Calculated properties

Sb2O3, sheet / PBE0@PBE / calculated E_gap: 4.78 eV